DFT results

1. GeSiO4 (Cmmm, no. 65): GGA-PBEsol d_max from Ge to its first coordination shell 1.925 angstrom
2. Ge3SiO8 (Cmmm, no. 65), +1.5% biaxial strain in the (001) plane: r²SCAN d_max from Ge to its first coordination shell 1.952 angstrom, strain perpendicular to the (001) plane -0.816 %
3. ZrNbSiGe (Pmm2, no. 25), at 12 GPa: LDA d_max from Ge to its first coordination shell 3.106 angstrom, volume change -7.164 %
4. CoNiGeSi (Pmm2), -1.5% uniaxial strain along [100]: GGA-PBEsol d_max from Ge to its first coordination shell 2.886 angstrom, ⟨ε⊥⟩ 0.574 %
5. Sn3GeO4 (C2/m, no. 12), at 3 GPa: rev-vdW-DF2 d_max from Ge to its first coordination shell 1.925 angstrom, volume change -8.778 %
6. HfGeO4 (Cmmm), -0.75% uniaxial strain along [010]: GGA-PBE d_max from Ge to its first coordination shell 1.970 angstrom, ⟨ε⊥⟩ 0.049 %
7. SnGe2Se3 (C2/m), at 6 GPa: GGA-PBE d_max from Ge to its first coordination shell 2.804 angstrom, volume change -8.971 %
8. Sn2GeSiO8 (P2/m, no. 10), -3% biaxial strain in the (001) plane: GGA-PBEsol d_max from Ge to its first coordination shell 1.898 angstrom, strain perpendicular to the (001) plane 3.526 %
9. GeSi9 (Imm2, no. 44): GGA-PBEsol d_max from Ge to its first coordination shell 2.398 angstrom
10. Si5Ge2CSn2 (Imm2, no. 44): GGA-PBEsol d_max from Ge to its first coordination shell 2.433 angstrom
11. SnSiGe (Cm), +1.6% biaxial strain in the (100) plane: GGA-PBE d_max from Ge to its first coordination shell 2.701 angstrom, strain perpendicular to the (100) plane -0.696 %
12. ZrTiSiGe (Pmm2, no. 25), -1.5% uniaxial strain along [100]: GGA-PBEsol d_max from Ge to its first coordination shell 3.010 angstrom, ⟨ε⊥⟩ 0.496 %
13. Ti4Si3Ge (P2/m, no. 10), +1.2% biaxial strain in the (001) plane: GGA-PBEsol d_max from Ge to its first coordination shell 2.996 angstrom, strain perpendicular to the (001) plane -1.057 %
14. W2MoGeSi5 (Cm, no. 8), -1.5% uniaxial strain along [001]: GGA-PBE d_max from Ge to its first coordination shell 2.679 angstrom, ⟨ε⊥⟩ 0.307 %
15. HfNiGe2Si2 (F222), at 1.5 GPa: GGA-PBE d_max from Ge to its first coordination shell 2.850 angstrom, volume change -1.264 %
16. SiGe2N4 (P2_1/m, no. 11), +2% biaxial strain in the (010) plane: GGA-PBEsol d_max from Ge to its first coordination shell 1.882 angstrom, strain perpendicular to the (010) plane -0.798 %
17. Na2In2GeS6 (Cc, no. 9), -1.6% uniaxial strain along [001]: GGA-PBEsol d_max from Ge to its first coordination shell 2.241 angstrom, ⟨ε⊥⟩ 0.413 %
18. SiGe (Pmma), -2.4% biaxial strain in the (100) plane: GGA-PBE d_max from Ge to its first coordination shell 2.452 angstrom, strain perpendicular to the (100) plane 1.221 %
19. sodium germanate (Na2GeO3) (Cmc2_1, no. 36), +1.5% biaxial strain in the (001) plane: r²SCAN d_max from Ge to its first coordination shell 1.826 angstrom, strain perpendicular to the (001) plane -0.995 %
20. IrNi3Ge2Si2 (Pm, no. 6), +1.5% biaxial strain in the (100) plane: GGA-PBEsol d_max from Ge to its first coordination shell 2.803 angstrom, strain perpendicular to the (100) plane -1.413 %
21. SnSiGe2 (C2/m), +2% biaxial strain in the (001) plane: GGA-PBE d_max from Ge to its first coordination shell 2.701 angstrom, strain perpendicular to the (001) plane -1.176 %
22. SiGe7 (Cm, no. 8), -2% biaxial strain in the (010) plane: r²SCAN d_max from Ge to its first coordination shell 2.432 angstrom, strain perpendicular to the (010) plane 0.905 %
23. Si4GeSn3 (P2, no. 3), +1% uniaxial strain along [010]: r²SCAN d_max from Ge to its first coordination shell 2.625 angstrom, ⟨ε⊥⟩ -0.280 %
24. GeSi2O6 (C2), +1% uniaxial strain along [001]: GGA-PBEsol d_max from Ge to its first coordination shell 1.746 angstrom, ⟨ε⊥⟩ -0.199 %